{"formula": "Hf₂ZrCN (11-20)", "sg": "R3m, No. 160", "case": "4.9 Å film", "xc": "GGA-PBEsol", "DOS within ~0.2 eV of EF [states/eV per atom]": 0.911}
{"formula": "NbMoS4", "sg": "Cm", "xc": "revPBE", "DOS within ~0.2 eV of EF [states/eV per atom]": 0.488}
{"formula": "Cu", "sg": "Fm-3m", "case": "(110) surface, 7.5 Å film", "xc": "GGA-PBEsol", "remark": "doubtful", "DOS within ~0.2 eV of EF [states/eV per atom]": 0.344}
{"formula": "AcN (10-10)", "sg": "P6₃mc, No. 186", "case": "14.7 Å film", "xc": "GGA-PBEsol", "DOS within ~0.2 eV of EF [states/eV per atom]": 0.100}
{"formula": "BaMg2Tl", "sg": "Fm-3m", "case": "(110) surface, 10.8 Å film", "xc": "GGA-PBEsol", "remark": "doubtful", "DOS within ~0.2 eV of EF [states/eV per atom]": 0.663}
{"formula": "NiCu₅ (010)", "sg": "C2/m, No. 12", "case": "11.3 Å film", "xc": "GGA-PBEsol", "remark": "doubtful", "DOS within ~0.2 eV of EF [states/eV per atom]": 0.408}
{"formula": "Pd", "xc": "vdW-DF-cx", "DOS within ~0.2 eV of EF [states/eV per atom]": 2.126, "⟨vF⟩ [10⁵ m/s]": 2.856}
{"formula": "HfSnSe₄", "sg": "P2/m, No. 10", "case": "2D form, 2 layers", "xc": "GGA-PBE", "DOS within ~0.2 eV of EF [states/eV per atom]": 0.222}
{"formula": "ZrTiSi₂", "case": "film, in (100) orientation,, about 8 Å thick (on the ordered crystal's own axes), with Ta for the outermost Ti", "xc": "WC", "DOS within ~0.2 eV of EF [states/eV per atom]": 0.628}
{"formula": "IrCoGeSi", "case": "film, in (100) orientation,, about 14 Å thick (on the ordered crystal's own axes), with Ti for the outermost Ge", "xc": "GGA-PBE", "DOS within ~0.2 eV of EF [states/eV per atom]": 0.494}
{"formula": "NbS₂", "sg": "P6₃mc, No. 186", "case": "2D form, 3 layers", "xc": "DFT-LDA", "DOS within ~0.2 eV of EF [states/eV per atom]": 0.575}
{"formula": "Fe6SSe5", "sg": "Pm", "case": "sheet, 1 layer", "xc": "DFT-LDA", "remark": "doubtful", "DOS within ~0.2 eV of EF [states/eV per atom]": 0.697}
{"formula": "Cd", "sg": "I4/mmm", "case": "(110) surface, 13.6 Å film", "xc": "GGA-PBEsol", "DOS within ~0.2 eV of EF [states/eV per atom]": 0.300}
{"formula": "CaLaCd₂ (110)", "sg": "Fm-3m, No. 225", "case": "5.4 Å film", "xc": "GGA-PBEsol", "DOS within ~0.2 eV of EF [states/eV per atom]": 0.717}
{"formula": "rutile VO₂ (100)", "sg": "P4₂/mnm, No. 136", "case": "11.3 Å film", "xc": "DFT-LDA", "DOS within ~0.2 eV of EF [states/eV per atom]": 0.648}
{"formula": "W₃Ge₂Si₄ (100)", "sg": "Fmm2, No. 42", "case": "9.2 Å film", "xc": "r²SCAN", "DOS within ~0.2 eV of EF [states/eV per atom]": 0.498}